| crystal | symmetry | system | method | remark | result | lab value |
|---|---|---|---|---|---|---|
| Sc5InN6 | Cmmm | biaxial ε_∥ = +1%, (100) plane | PBE | - | conduction-band effective mass 0.28 m0 | - |
| ThCr2Si2-type BaRh2As2 | - | under uniaxial strain of -1% in the [100] direction | PET-MAD-S 1.6 (machine-learned potential) | - | volume per atom 21.4 A^3/atom | - |
| Li2PtC2 | P-3m1 | -0.5% uniaxial strain along [11-20] | r²SCAN | - | strain energy 0.110 meV/atom; uniaxial stress σ (positive in tension) -0.063 GPa | - |
| NaCl | - | - | PBE+D3 | - | calculated min. direct gap 5.065 eV | band gap = 8.61 eV (NaCl structure) |
| Ge4SSe2Te | Pm | under uniaxial strain of -3% in the [010] direction | rev-vdW-DF2 | - | calculated min. direct gap 0.868 eV | - |
| CrTi2HfN4 | P2/m | - | PBEsol | - | magnetization M 0.19 Bohr magnetons per atom | - |
| Zn3S2Se | Cm | under uniaxial strain of -2.4% in the [100] direction | HSE06@PBE | - | calculated min. direct gap 2.871 eV | - |
| CsLaHf2O6 | P4/mmm | - | PBE | doubtful | m_h* (harmonic average over directions) 1.642 m0 | - |
| Cd2ZnS2Se | P3m1 | biaxial ε_∥ = +1.5%, (0001) plane | PBE | - | m_h* (harmonic average over directions) 0.324 m0 | - |
| TiNiAl2 | Pmc21 | biaxial ε_∥ = +3%, (100) plane | PBEsol | - | volume per atom 14.6 A^3/atom | - |
| CrNbF6 | I4/mmm | +4.5% (001) biaxial strain, out-of-plane dimension fixed | r²SCAN | - | mean NN distance 2.020 Å; shortest Nb–neighbor distance in the first coordination shell 1.912 Å; distance from niobium to the furthest atom in its first coordination sphere 2.082 Å | - |
| Co3NiHf4 | Im-3m | - | PET-OMat-S (machine-learned potential) | - | min. optical phonon freq. at Γ (imag. as negative) 22.64 cm^-1 | - |
| HfSnSi2O8 | I-4m2 | - | PBEsol | - | conduction-band effective mass 0.41 m0 | - |
| InBAsSb | Pmm2 | - | SCAN | - | calculated band gap 0.00 eV | - |
| antifluorite K2Te | - | shear strain of +3.6% between the [001] and [110] directions | HSE06@PBE | - | calculated min. direct gap 2.808 eV | - |
| Cs2AgBiF6 | Fm-3m | - | LDA | - | density ρ 6.112 g/cm³; mean NN distance 2.436 Å; a 9.114 Å; mean distance d_avg of the 6 nearest atoms from the Ag site 2.331 Å | - |
| Mg2CdZn3O6 | Cm | under uniaxial strain of -1.5% in the [001] direction | r²SCAN | - | strain energy 0.914 meV/atom; uniaxial stress σ (positive in tension) -1.529 GPa | - |
| MgSiN2 | P-6m2 | keeping the MgGeN2 lattice | PBEsol | doubtful | DOS near E_F (about ±0.2 eV) 0.047 states/eV per atom | - |
| B6N5P | P-6m2 | - | PBE+D3 | - | calculated band gap 0.51 eV | - |
| BeLa3PS4 | P-43m | biaxial ε_∥ = +1.2%, (111) plane | PBEsol | - | a 6.102 Å; density ρ 4.277 g/cm³; mean NN distance 2.451 Å; shortest S–neighbor distance in the first coordination shell 2.084 Å; distance from sulfur to the furthest atom in its first coordination sphere 2.098 Å; out-of-plane strain ε_⊥ for the (111) orientation -1.039 % | - |
| ordered Ga1.5Al0.5O3 | R3 | ε = +1.5% along [0001], all other strain components zero | PET-OMat-S (machine-learned potential) | - | strain energy 2.349 meV/atom; uniaxial stress σ (positive in tension) 4.993 GPa | - |
| ordered Cd0.5Zn0.5Te | P3m1 | - | bond-order (force field) | - | volume per atom 30.7 A^3/atom | - |
| SnGeO4 | - | sheet | PBEsol | - | EA 5.48 eV | - |
| InTe | C2/m | P = 1.5 GPa | vdW-DF-cx | - | DOS near E_F (about ±0.2 eV) 0.326 states/eV per atom; avg. Fermi velocity v_F 5.791 10⁵ m/s | - |